DFT results

We ran DFT (r2SCAN) on CuAlF6 (R-3) and found that its Pugh's ductility index (B/G) is 0.95, its longitudinal speed of sound is 5.81 km/s, its transverse sound velocity is 3.84 km/s, its mean sound velocity v<sub>m</sub> is 4.21 km/s, its Debye temp. is 570 K and its minimum lattice contribution to the thermal conductivity is 1.6 W m-1 K-1. When Sc<sub>5</sub>W<sub>2</sub>C<sub>7</sub> (Cmmm) is calculated with DFT (r2SCAN) (remark: metallic, and in good metals electrons carry most of the heat), the Pugh's ductility index (B/G) is 1.66, the longitudinal speed of sound is 7.20 km/s, the transverse sound velocity is 4.16 km/s, the mean sound velocity v<sub>m</sub> is 4.62 km/s, the Debye temp. is 592 K and the minimum lattice contribution to the thermal conductivity is 1.6 W m-1 K-1.